First-principles data

According to r2SCAN meta-GGA, P interstitial migration in bixbyite yttrium oxide (path: the lowest for long-range travel, charge -1) (remark: not checked against measurements) has a migration barrier of 1.16 eV. At the HISS level, a Tc-on-Ti substitution in rutile titanium dioxide in P4_2/mnm (total magnetic moment 0 μB for q = +3 and 1 μB for q = +2) (remark: depends on the cell's size; the host also self-traps holes; such barriers missed their lab check, and real ones can be far lower) shows a classical capture barrier from the configuration-coordinate curves (hole capture at charge +2) of 0.00 eV and a Marcus capture barrier (hole capture at charge +2) of 0.00 eV. At the r2SCAN+rVV10 level, the etch step Cl2(g) → Cl (on a further Si) + Cl (on a further Si), with the surface's Si-Si and Si-Si parted, and Si-F formed (the first reaction of Cl2 near the Si-Si back bond of (*Si)SiF3; once the site has reacted with 2 F2) on Si(111):F (1 F per top Si) (1.15 nm² supercell) (remark: not checked against measurements; an adsorbed atom starts beneath the surface) shows an adsorption energy before reaction (negative if bound) of -0.22 eV. According to RPBE ΔSCF on r2SCAN+rVV10 geometries, a W atom (bonded to 5 Cl, and to 4 Al of the surface) of intact adsorbed WCl5 on pristine Al(111) (coverage 0.91 × 10¹⁴ cm⁻²) (remark: its lab check passed, but had no case like this; may be in another magnetic state; its calibration, in a metal, may not carry over; less sure for a transition metal in a compound) has a core-level W 4f7/2 binding energy (from the Fermi level, calibrated to one measured line) of 31.55 eV. According to PBEsol (partly with r2SCAN force constants) + T-matrix, an interstitial N atom in wurtzite zinc oxide in P6_3mc (charge state +1, 2 unpaired electrons) (remark: not checked against measurements; the defect's scattering is probably a little low; a charged defect's resonance can depend on the cell's size; leaves out scattering by the defect's spin or reorientation; from a small supercell, whose images affect the defect strongly) has a lowest resonant phonon-scattering frequency (sharp or broad, from the scattering phase shifts) of 2.5 THz. According to r2SCAN+rVV10, one Kr atom in Zr2Al2O7 (amorphous) (closest guest–host pair Kr···O at 2.47 Å, in one cell's bottleneck centred 0.98 Å from the nearest atom of the glass without the guest) (remark: not checked against measurements; a learned potential made the glass; bonds of the glass change; what the saddle joins is unconfirmed; the barrier is only a lower bound for its path; a lower path may be missing) has a barrier to permeation (highest point of the easiest path through the glass, relative to the free gas) of 5.98 eV, a barrier to diffusion (highest point of the easiest path through the glass, relative to the lowest site) of 4.05 eV and a zero-point correction to the barrier to permeation of 0.03 eV. According to r2SCAN meta-GGA, oxygen interstitial close to the amorphous Al2O3/amorphous In3GaZn2O8 interface (1.4 Å into the amorphous Al2O3 from interface 2, bonded to 1 Al + 2 O at charge +2, bonded to 3 Al + 1 In at charge -2, Fermi level at the VBM of amorphous In3GaZn2O8, against O2 molecules) (remark: one site in one model; not checked against measurements) has a formation energy (charge +1) of 1.68 eV, a formation energy (charge 0) of 0.99 eV and a formation energy (charge -1) of 1.61 eV. At the RPBE on r2SCAN+rVV10 geometries level, a short-circuited Rh(111)/Hf0.5Zr0.5O2(111)/Rh(111) capacitor with the film in the ferroelectric Pca2_1 phase (6 cation planes thick, ordered alloy, fcc Rh strained to fit the film, abrupt single-domain model, polarization counted from cubic fluorite, with 1/2 F added for each outermost cation at its top interface, at the top electrode) (remark: the same calculation in r2SCAN+rVV10 missed its lab check; rough, as the potential in the film isn't linear; includes any change in the interface's bonding) shows a change in the electron barrier on polarization switching (pointing away from the electrode minus toward it) of -0.37 eV.